With PBEsol, we obtain for the band of the torsion of OH bonded to Hf (one mode per cell) at the reacting site before the step Hf-O-H* + Hf(NMe2)4 → Hf-O-Hf(NMe2)3* + HNMe2 (earlier: HfCl4 binds at O-H and loses Cl as HCl, then H2O replaces the grafted group's Cl with OH, releasing HCl (three times)) on α-cristobalite SiO2(101) with 4.9 single silanols per nm² (1.6 nm² cell) (remark: such values missed their lab check in r2SCAN+rVV10; less sure, as it couples to atoms that were held) a harmonic frequency ω of 419 cm^-1.

Calculations on the band of the antisymmetric N-C stretch of CH3 bonded to N (mixed with the rock of CH3 bonded to N; the higher in wavenumber of 2 such; 3 modes per cell) at the reacting site after the step N-H* + Hf(NMe2)4 → N-Hf(NMe2)3* + HNMe2 on amorphous Si3N4 surface carrying 4.3 × 10¹⁴ NH2/cm² and 4.3 × 10¹⁴ NH/cm² (simulation cell of 1.2 nm²) with r2SCAN+rVV10 (remark: such values missed their lab check in r2SCAN+rVV10; one small patch, and a learned potential made the glass; the product may have lower forms) yield a harmonic band position averaged over modes with intensities as weights of 1158 cm^-1.